| compound | case | method | remark | result |
|---|---|---|---|---|
| F-43m ZnSe host with chlorine incorporated at 3.12% of the selenium lattice positions (6.9×10²⁰ cm⁻³) | neutral dopants in a periodic supercell, undoped r2SCAN lattice parameters, without SOC | LAK on r2SCAN geometries | not checked against measurements; the sampled k-points may miss some valleys | Fermi level above the conduction band edge 1.023 eV |
| MgZnO2 (Pmc21) with 6.25% of the Mg sites occupied by In (1.3×10²¹ cm⁻³) | ordered alloy, periodic dopants in charge state q = 0, undoped lattice parameters from r2SCAN, w/o SOC | HSE06 on r2SCAN geometries | not checked against measurements | Fermi level above the conduction band edge (undoped host with as many electrons in jellium) 1.144 eV |